Simulation summary

With r2SCAN+rVV10, we obtain for Ta3Te4S2 in C2/m a modulus of rigidity of 25 GPa and a modulus of elasticity in tension of 60 GPa.
With r2SCAN, we obtain for the (21-31) face of Ce2NiRh3 in R-3m a WF of 3.17 eV.